Simulation summary

crystal & system & theory & remark & result \\
\hline
one Se atom on free-standing graphene with a four-atom hole (one C and its three neighbours) & - & HSE06-D3(BJ) on r²SCAN+rVV10 geometries & r2SCAN+rVV10 missed the one such barrier measured; bonds of the sheet break open; partly strain, at r2SCAN+rVV10's lattice constant & energy at the permeation saddle point (free-atom limit taken as zero) -3.54 eV \\
one N atom on an unsupported h-BN monolayer with a 21.8° misorientation tilt boundary of five- and seven-membered rings bearing B–B bonds & relaxed defect asymmetric between its two sides, one designated the upper & r²SCAN+rVV10 & r2SCAN+rVV10 missed the one such barrier measured; bonds of the sheet break open; changing places with one of the sheet's atoms may be far easier & energy at the permeation saddle point (free-atom limit taken as zero) -1.54 eV; energy at the penetration saddle point, ½ N$_2$ reference 3.24 eV; relative energy of the penetration transition state, pristine-sheet adatom reference -1.36 eV \\